Nb2TiMo (space group P4/mmm), -0.5% uniaxial strain along [001] by r²SCAN => density of states within about 0.2 eV of the Fermi level 1.280 states/eV per atom, mean Fermi velocity 3.991 10⁵ m/s, energy relative to the unstrained cell 0.433 meV/atom, uniaxial stress, positive in tension -0.734 GPa
WAl8 (space group I4/mmm) by GGA-PBEsol (remark: doubtful: the cell is unstable against strain in DFT) => elastic constant C11 94.98 GPa, elastic constant C12 139.1 GPa, elastic constant C13 78.80 GPa, elastic constant C33 164.5 GPa, elastic constant C44 18.44 GPa
Pt3Cu4 (space group R3m), at 3 GPa by PET-OMAD-S (machine-learned potential) => volume 13.0 Å³/atom
Pb4Cd2O4BrCl3 (space group P1) by rVV10 => calculated band gap 2.17 eV
ordered Mg0.5Hg0.25Zn0.25Se0.25Te0.75 (space group Amm2) by vdW-DF-C09 (remark: doubtful: it includes the strain energy of another functional's geometry) => energy of formation -0.59 eV/atom
Ca4Ni4Si3Ge (space group R3), +3% biaxial strain in the (0001) plane by GGA-PBEsol => volume 19.4 Å³/atom
Nd3FeSn (space group Pm-3m), on the lattice of Sc3FeSn by PBEsol+SOC => net moment 1.89 μB/atom
AgGaP2Se6 (space group P-31c) by HSE06+D3 => calculated smallest direct gap 1.553 eV; vs measured: AgGaP2Se6 (α, orthorhombic, Pbca): band gap = 2.6 eV